Computed values

With PBEsol, we obtain for a neutral cobalt vacancy (next to 5 Fe and 3 Ge) in Co3Fe2Ge [#164] (36-atom supercell, referenced to the pure elements) (remark: doubtful) a formation energy of 0.69 eV.

Calculations on a neutral cesium vacancy in NbNaCs2OF5 [#107] (30-atom supercell, referenced to the pure elements) with HSE06 (remark: doubtful: it includes the strain energy of another functional's geometry) yield a formation energy of 0.89 eV.

With LDA, we obtain for a neutral strontium vacancy in SrGe2 [#166] (24-atom cell, Ge-rich growth conditions) (remark: doubtful) a formation energy of 1.37 eV.

Calculations on a neutral zinc-on-cadmium antisite defect (site 1 of 2) in ZnCd3O4 [#65] (32-atom supercell, referenced to the pure elements) with PBEsol yield a formation energy of -0.41 eV.

With SG4, we obtain for a neutral barium vacancy in Cu3PdBa2Sb4 [#115] (30-atom supercell, referenced to the pure elements) (remark: doubtful: it includes the strain energy of another functional's geometry) a formation energy of 4.16 eV.

With HSE06+D3(BJ), we obtain for a neutral vanadium vacancy (next to 1 S and 5 Se) in V2Mo2S5Se3 [#6] (24-atom supercell, referenced to the pure elements) (remark: doubtful: it includes the strain energy of another functional's geometry) a formation energy of 4.65 eV.

Calculations on a neutral Ga vacancy in Ir2ZnGa [Fm-3m] (32-atom cell, from the pure elements) with HSE06 (remark: doubtful: it includes the strain energy of another functional's geometry) yield a formation energy of 4.28 eV.

With r²SCAN, we obtain for a neutral sulfur-on-selenium antisite defect (site 2 of 2) in Pb7S3Se4 [#12] (42-atom supercell, referenced to the pure elements) a formation energy of 0.00 eV.

With PBEsol, we obtain for a neutral platinum-on-titanium antisite defect (site 1 of 2) in Pt12NbTi3 [#123] (32-atom supercell, referenced to the pure elements) (remark: doubtful) a formation energy of 2.70 eV.

With HSE06, we obtain for a neutral Te-on-Mo antisite (site 3 of 4) in Mo4SSeTe6 [Cm] (24-atom cell, from the pure elements) (remark: doubtful: it includes the strain energy of another functional's geometry) a formation energy of 4.09 eV.

Calculations on neutral nitrogen in an interstitial position in IrZrY [#157] (27-atom supercell, referenced to the pure elements) with PET-OMAD-S (machine-learned potential) yield a formation energy of -2.38 eV.

Calculations on a neutral cobalt-on-scandium antisite defect in ZnCo4Sc [#216] (24-atom supercell, referenced to the pure elements) with PET-OMat-S (machine-learned potential) yield a formation energy of 2.27 eV.

With r²SCAN+SOC, we obtain for a neutral Zn-on-Sb antisite (5-fold site) in Ti2ZnSb3 [P-4m2] (24-atom cell, from the pure elements) (remark: doubtful: it includes the strain energy of another functional's geometry) a formation energy of 1.60 eV.

Calculations on a neutral O vacancy in TlIO4 [I41/a] (24-atom cell, from the pure elements) with r²SCAN yield a formation energy of -0.22 eV.

Calculations on a neutral scandium vacancy in CuScCaS2Te [#63] (36-atom supercell, referenced to the pure elements) with r²SCAN+SOC (remark: doubtful: it includes the strain energy of another functional's geometry) yield a formation energy of 5.35 eV.

Calculations on a neutral strontium-on-barium antisite defect (14-fold site) in CuSr2Ba2 [#123] (30-atom supercell, referenced to the pure elements) with r²SCAN yield a formation energy of 0.00 eV.